Simulation summary

compound & space group & case & functional & d$_{NN}$(Sb–S) at q = +1 [Å] & Sb dopant offset from the lattice site at q = +1 [Å] & d$_{NN}$(Sb–Se) at q = -1 [Å] & Sb dopant offset from the lattice site at q = -1 [Å] \\
\hline
Ge4Se3S & P-1 & Sb on Ge's site, an ordered alloy, on the 2i site with 1 S + 2 Se neighbours at a mean 2.53 Å & HSE06 & 2.49 & 0.04 & 2.65 & 0.43 \\